Computed values

- amorphous HfO2 bearing 6.7 fluorine atoms per square nanometer, C atom (bonded to 3 H and Si; one of 3 alike) of intact adsorbed SiHMe3, coverage 0.84 per nm²: r²SCAN on r²SCAN+rVV10 geometries (remark: one small patch, and a learned potential made the glass; the surface is metastable, as it has a lower form) Bader charge of C (ground state) -0.75 e, Bader charge of C (with the core hole, counting its charge) -1.42 e, adsorbate's gain of Bader electrons with the core hole (which overstates the charge transfer) 0.08, range of the initial-state C 1s shifts over the like atoms (highest less lowest) 0.11 eV